First-principles data

1. wurtzite GaN (space group P63mc), Sc on Ga's site next to interstitial F: HSE06 hybrid DFT (remark: Sc_Ga–F_i(+1) can rearrange into a lower defect; Sc_Ga–F_i can rearrange into a lower defect; the host may rearrange around Sc_Ga–F_i(+1)) total magnetic moment in charge state +1 0 μ_B
2. Mn2Ge (space group P63/mmc), dilute Ga solute: r2SCAN meta-GGA (remark: it replaces Ge; with a chemical potential of -0.36 eV for the replaced atom) solution energy referenced to the solute's elemental chemical potential -0.59 eV